DFT results

We ran revTPSS on a neutral S vacancy (next to 2 Cd and 3 Pb) in Pb3CdS4 (space group Imm2) (24-atom cell, from the pure elements) (remark: doubtful: it includes the strain energy of another functional's geometry) and found that its formation energy is 2.35 eV.
We ran PET-OMat-S (machine-learned potential) on Co4Ni5Cu (space group Cm, No. 8) and found that its shear modulus (Hill average) is 84.31 GPa, its Young's modulus (Hill average) is 220.5 GPa, its Poisson's ratio (Hill average) is 0.307, its longitudinal speed of sound in a polycrystal is 5.798 km/s, its transverse speed of sound in a polycrystal is 3.057 km/s and its elastic Debye temperature is 458.8 K.
We ran GGA-PBEsol on the (11-20) facet of Co2Pd2Ni (space group R3m, No. 160) (film thickness 6.5 Å) and found that its net magnetic moment is 1.01 μB/atom.
We ran r2SCAN meta-GGA on In-site Sn in InAl3B2P6 (space group P1, No. 1) (site fraction 1/4) and found that its substitution energy is 1.21 eV.
We ran HSE06 hybrid DFT on Ba4Mg5La (space group P4/mmm, No. 123) (remark: doubtful) and found that its density of states within about 0.2 eV of the Fermi level is 0.814 states/eV per atom.
We ran PET-MAD-S 1.6 (machine-learned potential) on Pd8SnSb2 (space group C2/m) and found that its lowest optical phonon at the zone centre (negative if imaginary) is 53.57 cm⁻¹.
When a neutral vacancy on the Ag sublattice in Sr6AgIn (space group C2/m, No. 12) (32 atoms per supercell) is calculated with r2SCAN meta-GGA, the mean outward shift of the defect site's first shell of neighbours is 0.090 Å and the largest shift of a host atom is 0.095 Å.
In experiments on undoped BaTiO3 (P4mm), the band gap is 3.15 eV. We ran r2SCAN meta-GGA on Ti-site Mo in rhombohedral barium metatitanate (site fraction 1/7) and found that its computed widest gap near the Fermi level is 2.145 eV and its computed gap between filled and empty levels is 0.000 eV.